DFT results

ZnO (P63mc) with Sb on 1.39% of the Zn sites (5.9×10²⁰ cm⁻³), periodic array of neutral dopants, at the undoped r2SCAN lattice, site symmetry 3m, no spin-orbit coupling by LAK on r2SCAN geometries (remark: not checked against measurements; another form is close in energy, and other methods may prefer it) → E$_{F}$ − E$_{C}$ 0.627 eV
indium gallium oxide (amorphous, 1 In per 5 Ga), In atom (neighbours O at 2.08, 2.12, 2.14, 2.23 and 2.25 Å; nearest metal Ga at 3.09 Å; 5.1 Å from the defect) at an O vacancy (charge +1; the missing O was bonded to 3 Ga; nearest metals Ga at 1.8 Å, Ga at 2.2 Å, Ga at 2.2 Å, Ga at 2.7 Å and Ga at 3.4 Å) by r²SCAN (remark: a learned potential made the glass; this form is never the stable one in HSE06) → local s spin magnetization inside the PAW sphere 0.003 electrons, n$_{p}$↑ − n$_{p}$↓ within the atomic PAW sphere 0.000 electrons, local d spin magnetization in the PAW sphere 0.001 electrons
amorphous 1:3:6 indium-gallium-zinc oxide, Zn atom (neighbours O at 1.97, 2.08 and 2.09 Å; H at 1.56 Å; nearest metal Ga at 2.97 Å; 1.56 Å from the defect) at interstitial H (charge -1; as H on metal; nearest metals Zn at 1.6 Å, Ga at 2.4 Å, Zn at 2.8 Å, Zn at 2.9 Å and Zn at 3.0 Å) by r²SCAN (remark: not checked against measurements; a learned potential made the glass; usually not the lowest form at this charge; without the cell's charged background, about 0.2 eV higher per unit of positive charge; with the core hole its sign may differ) → initial-state ΔBE(Zn 1s) vs. the Zn mean in the defect-free film 0.23 eV, initial-state Zn 1s core-level binding energy shift relative to the same atom in the defect-free structure 0.27 eV
gas-phase reaction ZrF(NMe2)3 → Zr(NMe2)3 + F by r2SCAN-D4//PBE0-D3(BJ) (remark: not checked against measurements) → bond dissociation enthalpy at 298 K 654.1 kJ/mol
hydroxylated rutile SnO2(110), with 4.7 terminal OH and 4.7 bridging OH per nm², after adsorbing 1.6 HF per nm², 1.29 nm² surface cell by rev-vdW-DF2//r2SCAN+rVV10 (remark: sensitive to the slab's thickness) → E$_{vac}$(modified) − E$_{vac}$(unmodified), each relative to the potential deep in the slab -0.08 eV
amorphous 3:1:1 indium-gallium-zinc oxide, O atom (bonded to 2 In and 1 Ga at 1.88 to 2.28 Å), pristine, quenched model 2 by r²SCAN (remark: such values missed their lab check; a learned potential made the glass) → ¹⁷O quadrupolar coupling constant C_Q 3.80 MHz, electric field gradient asymmetry parameter 0.85
two-atom system of uncharged Br and Tc in free space, lowest unrestricted SCF solution located by scalar-relativistic MP2 (remark: less sure, as one determinant describes the pair poorly; unlike r2SCAN's) → net number of unpaired electrons at 2.2 Å 6
AuAl in P2$_{1}$/m, monoclinic, Au-on-Al antisite defect ($\mathrm{Au_{Al}}$), 2e Al site with nearest neighbour Au at 2.61 Å (β = 92°) by RPBE + dilute-defect thermodynamics (remark: not checked against measurements) → effective defect formation energy in the stoichiometric compound at low temperature 1.02 eV
clean TiN(100), reaction TiCl4 → TiCl4* (between the inhibitors) at a full inhibitor layer of acetylacetone (enol) (bound by Hacac → C5H7O2* + ½ H2; 3.4 per nm²), less one molecule per cell,, 1.78 nm² supercell by rev-vdW-DF2//r2SCAN+rVV10 (remark: not checked against measurements) → ΔE, separated reactants → adsorbed products -1.49 eV
two-atom system of uncharged H and K in free space, collision treated classically, repulsive wall only, lowest state found, as a function of relative translational energy by scalar-relativistic ωB97M-V (remark: not checked against measurements) → MTCS at 100 eV 0.831 Å², MTCS at 300 eV 0.343 Å², MTCS at 1000 eV 0.0967 Å², MTCS at 3000 eV 0.0251 Å²
oxygen vacancy (V_O) in amorphous indium gallium zinc oxide with In:Ga:Zn = 1:1:2, mean across samples by HSE (remark: a learned potential made the glass; not checked against measurements; the RPA puts such levels lower in energy) → +2/0 transition level depth below the conduction band edge, from the global-minimum site of each charge state -0.03 eV
amorphous InGaZnO4 (cooled at 3 K/ps), O atom (neighbours In at 2.08 Å (which has 5 O), Zn at 2.10 Å (5 O), In at 2.13 Å (5 O); 2.58 Å from the defect) at an O vacancy (charge +1; the missing O was bonded to 2 In, 1 Ga and 1 Zn; nearest metals Zn at 1.8 Å, In at 2.0 Å, Ga at 2.1 Å, In at 3.1 Å and Ga at 3.6 Å) by r²SCAN (remark: not checked against measurements; a learned potential made the glass; it may ionize in a larger cell; this form is never the stable one in HSE06) → ¹⁷O isotropic hyperfine coupling constant -33.7 MHz, principal ¹⁷O hyperfine coupling constant of smallest magnitude -22.8 MHz, principal ¹⁷O hyperfine coupling constant of intermediate magnitude -23.1 MHz, ¹⁷O hyperfine coupling A$_{zz}$ (largest-magnitude principal value) -55.1 MHz